[PBEsol] Rb2LaInTe4 (P2/m): formation energy = -0.97 eV atom⁻¹